DFT results

When an O atom (bonded to 2 In and 1 Zn; 3.91 Å from the defect) at an O vacancy (charge 0; the missing O was bonded to 2 In and 1 Ga; nearest metals Ga at 1.4 Å, In at 1.7 Å, In at 2.3 Å, Ga at 3.3 Å and Zn at 3.8 Å) in low-density non-crystalline InGaZnO$_{4}$ (mass density 4.75 g/cm³) is calculated with HSE06 on r2SCAN geometries (remark: such values missed their lab check; a learned potential made the glass), the C_Q(¹⁷O) is 4.22 MHz. We ran LDA on r2SCAN geometries on the coherent twin boundary on (111) in BN (space group F-43m) (a rotation twin, under 3% compressive strain along the plane's normal, counting the work against that constant stress) (remark: not checked against measurements) and found that its planar fault energy is 151 mJ/m². We ran rev-vdW-DF2 on CH$_{3}$CHCH adsorbed on the Ni/Si termination of NiSi(111) (remark: this method missed its lab check) and found that its formation energy ΔE$_{f}$ with respect to gaseous CH$_{4}$ and H$_{2}$ is 1.41 eV. We ran HSE06 ΔSCF on r2SCAN geometries on an In atom (neighbours O at 2.10, 2.13, 2.21, 2.21, 2.23 and 2.36 Å; nearest metal Zn at 2.98 Å) in amorphous In-Ga-Zn oxide (In:Ga:Zn = 4:2:3) (defect-free, quenched sample 4) (remark: not checked against measurements; a learned potential made the glass) and found that its In 3d core-level binding energy shift relative to the In average in the defect-free film is -0.01 eV. When a short-circuited metal-ferroelectric-metal capacitor of P4mm KNbO$_{3}$(001) with VO$_{2}$-terminated SrVO$_{3}$(001) as the metal (thickness 17 cation planes, terminated by KO, SrVO$_{3}$ in the cubic perovskite structure strained to match the ferroelectric, abrupt junctions, single-domain state) is calculated with LDA on r2SCAN+rVV10 geometries (remark: the same calculation in r2SCAN+rVV10 missed its lab check; sensitive to the k-mesh; sensitive to spin; carriers spilled into the film in r2SCAN+rVV10, so barriers and fields reflect a pinned band edge, not the interface; includes any change in the interface's bonding), the change in electron barrier height on polarisation reversal (pointing away from the electrode minus towards it) is 0.17 eV. We ran r²SCAN on phosphorus on Ni sites in the NiAl(110) / Si-terminated 3C-SiC(111) coincidence interface (one solute atom per 1.16 nm², with SiC strained 1.4% and -0.6% to fit a 10:14 surface-cell match at 10.9° rotation) (remark: this method missed its lab check; an idealized interface, with no sites tried inside the SiC; includes a transfer of charge that parted faces wouldn't have) and found that its effect of solute on work of separation, per solute atom, Rice-Wang (positive = cohesion-enhancing, negative = embrittling), SiC-side fracture surface carrying the solute is -1.72 eV and its change in interfacial work of separation ΔW$_{sep}$ per area, solute on the SiC side after fracture is -0.24 J m-2. We ran CCSD(T)//ωB97X-D3(BJ) on the process SeI(g) + e⁻ → Se(g) + I⁺(g) + 2e⁻ (remark: not checked against measurements) and found that its thermodynamic threshold energy at 0 K is 12.14 eV. When the gas-phase reaction Si(CH3)3(NHSi(CH3)3) + Si(O)(OSiH3)3 → Si(CH2)(CH3)2(NHSi(CH3)3) + Si(OH)(OSiH3)3 (second reactant: a molecular model of a non-bridging oxygen, which is an Si-O radical; surface modeled: silica) is calculated with r2SCAN-D4//ωB97X-D3(BJ) (remark: not checked against measurements), the enthalpy change from reactants to products at 298 K is -86.4 kJ mol⁻¹.